a-HfO2 with a surface OH coverage of 6.7 per nm², (cyclopentadienyl)tris(dimethylamido)hafnium adsorbed on a full inhibitor layer of HCOOH (bound by HCOOH + OH* → CHO2* + H2O; 6.7 per nm²), in-plane cell area 1.19 nm², pressure of the gas 10 Pa | transition-state theory on rev-vdW-DF2//r2SCAN+rVV10 (remark: not checked against measurements; one patch of a glass that a learned potential made; with estimated vibrations) | log10 of the equilibrium site occupancy (fraction of sites) by the intact molecule at 250 °C, neglecting reactions: -7.6
reaction Al(dmap)Cl* → AlCl* + dmap* on Al/Ni-terminated NiAl(110), dmap: 1-dimethylamino-2-propoxide | optB88-vdW//rev-vdW-DF2 (remark: this method puts whole depositions too far uphill) | ΔE_rxn (species adsorbed separately): 1.08 eV
α-cristobalite SiO2(101) with 4.9 single silanols per nm², C atom (in C9H23Al2O2; bonded to H, O and 2 C; one of 2 alike) of the adsorbed product of the step O-SiMe3* + [AlMe2(OiPr)]2 → O-Al2Me3(OiPr)2* + SiMe4 (earlier: SiMe3(NMe2) binds at O-H and loses NMe2 as HNMe2), coverage 0.61 per nm² | PBEsol ΔSCF on r2SCAN+rVV10 geometries (remark: not checked against measurements; the product may have lower forms) | core-level C 1s binding-energy shift (relative to C bonded to H, O and 2 C in gaseous [AlMe2(OiPr)]2): -0.25 eV
the reaction Ir(EtCp)(cod)* → Ir(cyclo[C(CHCH3)CHCHCHCH])(cod)* + H* on Si-terminated IrSi(011) (axes b < a < c), cod: 1,5-cyclooctadiene | RPBE//rev-vdW-DF2 (remark: the barrier may be too low, as DFT didn't follow the whole path; the barrier may be far too high, as the path may not begin at the reactant's lowest pose; the reactant is unbound in this method, so this means little) | forward barrier Ea,fwd, referenced to the adsorbed reactant: 0.35 eV
one Rh atom on a free-standing 1H-MoS2 monolayer with an S tetravacancy, two adjacent sites vacant in both the top and bottom faces | RPBE on r2SCAN+rVV10 geometries (remark: not checked against measurements; leaving the opening costs more) | penetration barrier through the sheet from the landing site: 1.88 eV
a-Al2O3 with a surface OH coverage of 7.2 per nm², reaction O-H* + acetone → O-(acetone·H)*, in-plane cell area 1.11 nm², pressure of the gas 10 Pa | transition-state theory on optB88-vdW//r2SCAN+rVV10 (remark: r2SCAN+rVV10 missed its lab check on sticking probabilities; includes a surface proton's move; one patch of a glass that a learned potential made; the product can fall back, so it assumes a further step that takes 1 s; the slab has a lower form; with estimated vibrations) | base-10 logarithm of the per-site net rate in s⁻¹ at 150 °C, assuming no competing reactions: -17.3 | base-10 logarithm of the per-site net rate in s⁻¹ at 250 °C, assuming no competing reactions: -16.9 | base-10 logarithm of the per-site net rate in s⁻¹ at 350 °C, assuming no competing reactions: -16.7 | base-10 logarithm of the per-site net rate in s⁻¹ at 450 °C, assuming no competing reactions: -16.5
the aqueous reaction H2O + [Al(OH)3(NH2)]⁻ → NH3 + [Al(OH)4]⁻, undissociated molecules at 1 mol/L in pure water, no explicit solvent | ωB97M-V/C-PCM//B3LYP-D4 (remark: checked against only a few measurements) | reaction free energy at 25 °C: -75.5 kJ/mol
decomposition of surface-bound H2O2 to 2 surface-bound OH fragments on the Ir(111) facet | r2SCAN+rVV10//rev-vdW-DF2 (remark: the same calculation in rev-vdW-DF2 missed its lab check) | forward barrier Ea,fwd, referenced to the adsorbed reactant: 0.11 eV | ETS relative to the gas-phase reactant: -0.73 eV
gaseous NMe2, name: dimethylaminyl radical | ωB97X-D3(BJ) | net Hirshfeld charge on each CH3 fragment: 0.08 e | Hirshfeld charge q(N): -0.16 e | sum of Hirshfeld atomic spin populations within each CH3 group: 0.12 | integrated spin density on the N atom (Hirshfeld partitioning): 0.75
cubic diamond (carbon), lattice vacancy adjacent to oxygen on a lattice site (V_C–O_C), charge 0, spin 1, about C3v symmetry, nucleus: C with 4 C at 1.49 to 1.55 Å, 1.49 Å from the atom with the most spin, mean of 3 alike | r2SCAN on HSE06 geometries | local spin population from Voronoi analysis: -0.010 electrons
H at an interstitial site in amorphous In-Ga-Zn oxide (In:Ga:Zn = 3:1:1 at. ratio), 168-atom supercell, sample 8 | HISS (remark: a learned potential made the glass; not checked against measurements; the trap may ionise in a larger cell) | energy separation EC − ET for the +1/-1 transition between the lowest-energy sites of the two charge states: -0.66 eV
gaseous GaMeCl2, name: dichloro(methyl)gallium | binary-encounter-Bethe (BEB) theory on Hartree-Fock orbitals with an ωB97M-V threshold (remark: not checked against measurements) | σ_ion (total, electron impact, 100 eV): 11.3 Å² | σ_ion (total, electron impact, 200 eV): 8.97 Å² | σ_ion (total, electron impact, 500 eV): 5.38 Å² | σ_ion (total, electron impact, 1000 eV): 3.33 Å²